Crystal; Symmetry; System; Functional; Volume [Å³ per atom]
Ca4CCl4; No. 139; -; PET-MAD-S 1.6+D3(BJ) (machine-learned potential); 21.2
AlB5N6; P-62m; +1.5% biaxial strain in the (0001) plane; GFN1-xTB (tight binding); 10.6